DFT results

formula, symmetry, theory, remark, energy of mixing from Sn3O4 and Pb3O4 in the P21/c structure [meV/atom]
SnPb2O4, P1, HSE06, doubtful: it includes the strain energy of another functional's geometry, -57.80
SnPb5O8, P-1, HSE06, doubtful: it includes the strain energy of another functional's geometry, -103.9